DFT results

1. SrAg₂ (P6/mmm): PBEsol+D3(BJ) electronic density of states near the Fermi level (within about 0.2 eV) 0.349 states/eV per atom, average electron speed at the Fermi level 7.357 10⁵ m/s
2. TiMoReS₆ (Cm): r2SCAN+rVV10 electronic density of states near the Fermi level (within about 0.2 eV) 0.172 states/eV per atom
3. V₂CrN (P6₃/mmc): DFT (PBEsol) electronic density of states near the Fermi level (within about 0.2 eV) 1.063 states/eV per atom
4. Pb₂CuO₂ClBr (I4mm): GAM electronic density of states near the Fermi level (within about 0.2 eV) 0.192 states/eV per atom
5. SnNi₃S₄ (P4̄3m): DFT (r2SCAN) electronic density of states near the Fermi level (within about 0.2 eV) 0.877 states/eV per atom, modulus of rigidity (Hill average) 24.70 GPa, VRH-averaged elastic modulus E 64.21 GPa, C11 92.13 GPa, C12 34.01 GPa, C44 22.16 GPa
6. Sr2Cu3O5 (Cmmm), -1% biaxial strain in the (010) plane: DFT (r2SCAN) electronic density of states near the Fermi level (within about 0.2 eV) 0.306 states/eV per atom, strain energy 1.449 meV atom⁻¹, mean in-plane stress σ∥ (positive = tensile) -1.770 GPa
7. Ti3Ta2N4 (C2/m), at 4 GPa: TM electronic density of states near the Fermi level (within about 0.2 eV) 0.385 states/eV per atom
8. Cu2AuGaSe4 (I-42m), +2% biaxial strain in the (100) plane, other dimensions held: DFT (PBEsol) (remark: doubtful: the average over energy may be far from the value at the Fermi level itself, and can even change the other way) electronic density of states near the Fermi level (within about 0.2 eV) 0.632 states/eV per atom
9. HfNi₅As (P4/mmm): DFT (PBEsol) electronic density of states near the Fermi level (within about 0.2 eV) 0.486 states/eV per atom
10. VNi (P4/nmm): MS2 electronic density of states near the Fermi level (within about 0.2 eV) 0.782 states/eV per atom, average electron speed at the Fermi level 2.926 10⁵ m/s
11. Rh2Pd7 (Fmmm): AM05 electronic density of states near the Fermi level (within about 0.2 eV) 1.968 states/eV per atom, spin polarization near EF -7.39 %, maximum local spin moment 0.588 Bohr magnetons
12. La₂Mo₂C₃ (C2/m), biaxial ε∥ = -1.5%, (100) plane: optB88-vdW (remark: doubtful: the average over energy may be far from the value at the Fermi level itself, and can even change the other way) electronic density of states near the Fermi level (within about 0.2 eV) 0.441 states/eV per atom
13. YHf2Al4 (I4/mmm), +1.6% biaxial strain in the (001) plane, other dimensions held: hybrid DFT (HSE06) electronic density of states near the Fermi level (within about 0.2 eV) 0.532 states/eV per atom
14. Zr₂WSi₂ (P4/mbm): hybrid DFT (HSE06) electronic density of states near the Fermi level (within about 0.2 eV) 0.239 states/eV per atom
15. Zr₄P₃O (Cmmm), [001]–[010] shear strain: +3.6%: DFT (LDA) electronic density of states near the Fermi level (within about 0.2 eV) 0.498 states/eV per atom, strain energy 3.397 meV atom⁻¹, stress in shear 1.915 GPa
16. Hf₅ZrAlAs₂ (Amm2): hybrid DFT (HSE06) electronic density of states near the Fermi level (within about 0.2 eV) 0.208 states/eV per atom
17. TiPt₃Al₅ (Imm2), +2% uniaxial deformation along [100]: DFT (r2SCAN) electronic density of states near the Fermi level (within about 0.2 eV) 0.534 states/eV per atom, strain energy 3.139 meV atom⁻¹, stress along the uniaxial loading direction (positive for tension) 3.156 GPa
18. CSi4 (Imm2): hybrid DFT (HSE06) (remark: doubtful: the k-mesh, or the interpolation on it, may be too coarse) electronic density of states near the Fermi level (within about 0.2 eV) 0.024 states/eV per atom
19. ReFeCoGe (F-43m): r2SCAN+rVV10 electronic density of states near the Fermi level (within about 0.2 eV) 0.402 states/eV per atom, average electron speed at the Fermi level 3.363 10⁵ m/s, spin polarization near EF 83.21 %, maximum local spin moment 1.784 Bohr magnetons
20. face-centered tetragonal In: M06-SX electronic density of states near the Fermi level (within about 0.2 eV) 0.365 states/eV per atom, average electron speed at the Fermi level 18.57 10⁵ m/s
21. ScCr₂Ge₂ (I4/mmm), biaxial ε∥ = -1%, (001) plane: DFT (PBEsol) electronic density of states near the Fermi level (within about 0.2 eV) 0.514 states/eV per atom, maximum local spin moment 1.808 Bohr magnetons, strain energy 1.925 meV atom⁻¹, mean in-plane stress σ∥ (positive = tensile) -1.873 GPa
22. AgCuSe6 (C2/m): r2SCAN+rVV10 electronic density of states near the Fermi level (within about 0.2 eV) 0.333 states/eV per atom
23. Cu₂CrGeSe₄ (I4̄2m): DFT (r2SCAN) electronic density of states near the Fermi level (within about 0.2 eV) 0.352 states/eV per atom, spin polarization near EF 96.10 %, maximum local spin moment 3.731 Bohr magnetons
24. Ti₃Ta₂NbGe₄ (Amm2), biaxial ε∥ = +2%, (001) plane: TPSS electronic density of states near the Fermi level (within about 0.2 eV) 0.372 states/eV per atom